Sc2AlN3 (No. 139), uniaxially strained by +2.25% along [001] / r²SCAN (remark: doubtful: two programs disagree under PBEsol) / lowest optical phonon at the zone centre (negative if imaginary) 90.94 cm⁻¹
Ti2MoWGe4Si4 (C222) / PET-OMat-S (machine-learned potential) / lowest optical phonon at the zone centre (negative if imaginary) 108.5 cm⁻¹
Ca2Cu4Te3Se (Cm) / r²SCAN / lowest optical phonon at the zone centre (negative if imaginary) 37.54 cm⁻¹
Zn4AsPN6 (Cm) / GGA-PBEsol / lowest optical phonon at the zone centre (negative if imaginary) 123.7 cm⁻¹
Ge2SnS2Se (No. 156) / DFT-LDA / lowest optical phonon at the zone centre (negative if imaginary) 65.36 cm⁻¹
Al2SnSe (No. 122) / r²SCAN / lowest optical phonon at the zone centre (negative if imaginary) 71.40 cm⁻¹ / mean electronic relative permittivity 11.13 / long-wavelength refractive index (mean over directions) 3.336
CdSc2S4 (No. 111), lattice parameters set to CdAl2S4 values / r²SCAN / lowest optical phonon at the zone centre (negative if imaginary) 39.53 cm⁻¹ / mean electronic relative permittivity 5.685 / long-wavelength refractive index (mean over directions) 2.384 / birefringence (extraordinary less ordinary index) 0.009
CaCu4In (No. 216), uniaxial [001] strain of +1.5%, laterally clamped / r²SCAN / lowest optical phonon at the zone centre (negative if imaginary) 99.14 cm⁻¹
Ta5Cu (No. 65) / HSE / lowest optical phonon at the zone centre (negative if imaginary) 78.78 cm⁻¹
Ca2LuWO6 (C2/m), on the lattice of Sr2LuWO6 / PET-OMAD-S (machine-learned potential) / lowest optical phonon at the zone centre (negative if imaginary) 74.12 cm⁻¹
CSi7 (No. 25) / r²SCAN / lowest optical phonon at the zone centre (negative if imaginary) 139.4 cm⁻¹
TiRu3C (No. 221), lattice parameters set to ZrRu3C values / r²SCAN / lowest optical phonon at the zone centre (negative if imaginary) 48.34 cm⁻¹ / electron-phonon coupling constant λ 0.306 / electrons' mean free path at 300 K 7.956 nm
CsOsF6 (cesium hexafluoroosmate(V)) (No. 148), uniaxially strained by -3% along [1-100] / r²SCAN / lowest optical phonon at the zone centre (negative if imaginary) 64.33 cm⁻¹
MgCdSeTe (No. 160) / PET-OMat-S (machine-learned potential) / lowest optical phonon at the zone centre (negative if imaginary) 39.64 cm⁻¹
SrCu4Sb2 (R-3m) / DFT-LDA / lowest optical phonon at the zone centre (negative if imaginary) 39.20 cm⁻¹
NiCuTe (No. 216), -2% isotropic strain within the (001) plane / GGA-PBEsol / lowest optical phonon at the zone centre (negative if imaginary) 115.3 cm⁻¹
La2Mn2O3Te2 (No. 139) / MACE-MPA-0 (machine-learned potential) / lowest optical phonon at the zone centre (negative if imaginary) 67.86 cm⁻¹
TiO2 (P21/c) / HSE / lowest optical phonon at the zone centre (negative if imaginary) 17.21 cm⁻¹
GaIn3As4 (P-3m1) / GGA-PBEsol / lowest optical phonon at the zone centre (negative if imaginary) 42.01 cm⁻¹
PtTe5 (No. 65), 1.5 GPa / r²SCAN+rVV10 / lowest optical phonon at the zone centre (negative if imaginary) 28.22 cm⁻¹
Be3ZnSe4 (No. 215), 5 GPa / optB88-vdW / lowest optical phonon at the zone centre (negative if imaginary) 100.7 cm⁻¹
In3GaTeS3 (No. 6), +0.5% isotropic strain within the (001) plane / r²SCAN / lowest optical phonon at the zone centre (negative if imaginary) 42.36 cm⁻¹ / mean electronic relative permittivity 9.117 / long-wavelength refractive index (mean over directions) 3.019
AgAlSnTe4 (No. 82) / DFT-LDA / lowest optical phonon at the zone centre (negative if imaginary) 46.69 cm⁻¹
chalcopyrite zinc tin arsenide, -0.5% isotropic strain within the (001) plane / r²SCAN / lowest optical phonon at the zone centre (negative if imaginary) 65.47 cm⁻¹
Ba2LaRuO6 (No. 148), uniaxially strained by -2% along [11-20] / PET-OMat-S (machine-learned potential) (remark: not the ground state) / lowest optical phonon at the zone centre (negative if imaginary) 54.65 cm⁻¹
Fe2Co (No. 139), 12 GPa / GGA-PBEsol / lowest optical phonon at the zone centre (negative if imaginary) 267.2 cm⁻¹
tetragonal tungsten(VI) oxide (No. 130), uniaxially strained by -3% along [110] / PET-OMAD-S (machine-learned potential) / lowest optical phonon at the zone centre (negative if imaginary) -25.88 cm⁻¹
BiSeBr (bismuth selenobromide) (No. 186), (0001) in-plane biaxial strain of +2.25%, no out-of-plane cell relaxation / DFT-LDA / lowest optical phonon at the zone centre (negative if imaginary) 19.19 cm⁻¹
LaNiSb (F-43m) / PET-OMat-S (machine-learned potential) / lowest optical phonon at the zone centre (negative if imaginary) 117.4 cm⁻¹
Ag3AlGa2O6 (No. 12), uniaxial [001] strain of +2%, laterally clamped / GGA-PBEsol / lowest optical phonon at the zone centre (negative if imaginary) 88.54 cm⁻¹
Bi2Br4ICl (No. 8) / vdW-DF3-opt1 / lowest optical phonon at the zone centre (negative if imaginary) 34.32 cm⁻¹
MgWCl6 (No. 148) / MACE-MPA-0 (machine-learned potential) / lowest optical phonon at the zone centre (negative if imaginary) 89.47 cm⁻¹